DFT results

| formula | space group | case | observed | theory | remark | result |
|---|---|---|---|---|---|---|
| ordered In0.5Al0.5P | Cm, no. 8 | point defect Se(P) (site 1 of 6), 1/18 substitution | - | r2SCAN meta-GGA | doubtful | energy of substitution 0.55 eV |
| CaMgAu4In2 | R-3m, no. 166 | - | - | r2SCAN meta-GGA | - | V/N 20.3 Å³/atom |
| WRh3 | P63/mmc, no. 194 | point defect Sr(Rh), x_Sr = 16.7% | - | r2SCAN+SOC | - | average DOS within approximately ±0.4 eV of the Fermi level 0.651 states/eV per atom |
| TaPt5 | Cmmm, no. 65 | (010) surface plane, 11.8 Å slab | - | r2SCAN meta-GGA | - | specific surface energy 1.69 J m-2 |
| Cu4Hf3Sn4 | I-42m, no. 121 | point defect V(Hf)^0 (site 2 of 2), 33-atom supercell, referenced to the pure elements | - | DFT (PBEsol) | - | formation energy E_f 2.88 eV |
| W2Mo2Se5Te3 | Pm, no. 6 | point defect V(Se)^0 (site 1 of 5), supercell of 24 atoms | - | r2SCAN+rVV10 | - | theoretical largest energy gap near the Fermi level 0.596 eV; theoretical occupied-unoccupied gap 0.596 eV |
| TiMo | Pmmn, no. 59 | (100) surface plane, 6.6 Å slab | - | EAM (force field) | - | specific surface energy 1.74 J m-2 |
| CaPdBi | Pnma | (100) surface, 14.8 Å film | - | r2SCAN+SOC | - | average DOS within approximately ±0.2 eV of the Fermi level 0.400 states/eV per atom |
| Al2AsSb | R-3m | (010) surface, 5.7 Å film | - | BEEF-vdW | - | workfunction 4.22 eV |
| WSO2 | P4/mmm, no. 123 | - | - | PET-OMAD-S (machine-learned potential) | - | G_VRH 95.12 GPa; modulus of elasticity (Hill average) 242.0 GPa; Poisson's ratio νH in the Hill approximation 0.272; vL (polycrystal) 7.058 km/s; S-wave velocity of the polycrystalline material 3.951 km/s; ΘD (elastic) 510.3 K |
| ZrTa2C3 | C2/c, no. 15 | (010) surface plane, 4.8 Å slab | - | r2SCAN+rVV10+SOC | - | average DOS within approximately ±0.2 eV of the Fermi level 0.496 states/eV per atom |
| WCr | P4/nmm, no. 129 | (001) surface plane, 18.0 Å slab | - | SevenNet-0 (machine-learned potential) | - | specific surface energy 3.65 J m-2 |
| Sc3RhNi2Sn3 | P-62m, no. 189 | (10-10) surface plane, 6.3 Å slab | - | r2SCAN meta-GGA | - | average nearest-neighbor distance 2.647 Å; z_max − z_min of the slab's atomic positions 4.727 Å; shortest interatomic distance 2.527 Å |
| wurtzite-stannite Cu2CdSiS4 | - | point defect W(Cd), 1/4 substitution | undoped Cu2CdSiS4 (orthorhombic, Pmn21): band gap = 2.45 eV | DD-r2SCANH | - | theoretical largest energy gap near the Fermi level 1.291 eV; theoretical occupied-unoccupied gap 1.291 eV; total spin magnetic moment of the cell 2 μB; highest spin magnetic moment among all atomic sites 1.065 μB |
| InAl2B2As5 | Cm | - | - | BEEF-vdW | - | hole effective mass (harmonic mean over directions) 0.343 m_0 |
| hexagonal close-packed Ni | - | (10-11) surface plane, 3.7 Å slab | Ni (Fm-3m): mean surface energy = 2.28 J/m² (crystal-vapor) | PBEsol+SOC | - | specific surface energy 2.40 J m-2 |